{"compound": "slab model of the orthorhombic Pca21 ZrO2 (011) surface (free-standing, 8 cation layers)", "system": "polar along c, each face carrying 3 HCl per 38 Å² surface cell", "method": "r2SCAN+rVV10", "remark": "not checked against measurements; it may have no barrier to the lower form; only metastable", "polar displacement in the film's middle as a share of the bulk's (along the bulk's direction) [%]": 47, "polar displacement of the cations relative to the anions in the film's middle (in-plane magnitude) [Å]": 0.137, "polar displacement of the cations relative to the anions in the film's middle (toward the positive face) [Å]": 0.053}
{"compound": "isolated GaN(0001) slab of 6 cation planes built from the P6_3mc wurtzite phase", "system": "2×2 lateral cell, N³⁻-rich positive face and N³⁻-deficient negative face, 1 ions each per 35 Å² cell", "method": "r2SCAN+rVV10", "remark": "not checked against measurements", "polar displacement in the film's middle as a share of the bulk's (along the bulk's direction) [%]": 97, "polar displacement of the cations relative to the anions in the film's middle (in-plane magnitude) [Å]": 0.000, "polar displacement of the cations relative to the anions in the film's middle (toward the positive face) [Å]": 0.624}